Computed values

We ran r²SCAN on Si substituting for Ir at the Σ3 (112)[1-10] symmetric tilt grain boundary in IrAl with the CsCl structure (energetically preferred site, 0.88 nm² of boundary area per solute atom) and found that its distance from the Si solute to the nearest Ir atom is 2.41 Å, its distance from the Si solute to the nearest Al atom is 2.63 Å, its Bader partial charge of the Si impurity atom is -0.31 e and its atomic volume of the Si solute (Voronoi) is 14.1 Å³.